When a film with its surfaces parallel to the (100) planes of Pt7Mg3 (about 14 Å thick ({110} on the underlying cubic axes), with In for the outermost Mg) is calculated with DFT-HSE06, the density of states within about 0.2 eV of the Fermi level is 0.406 states/eV per atom.
When a film with its surfaces parallel to the (100) planes of Al3ZnBa (about 13 Å thick, with Ga for the outermost Zn) is calculated with DFT-HSE06, the density of states within about 0.2 eV of the Fermi level is 0.342 states/eV per atom.
When a film with its surfaces parallel to the (10-10) planes of Ag6CaSr2 (about 7 Å thick ({11-20} on the underlying hexagonal axes), with Cu for the outermost Ag) is calculated with HSEsol (remark: doubtful), the density of states within about 0.2 eV of the Fermi level is 0.240 states/eV per atom.
We ran DFT-HSE06 on the (100) surface of CuSn2 (Pnma) (10.7 Å film) and found that its density of states within about 0.2 eV of the Fermi level is 0.342 states/eV per atom.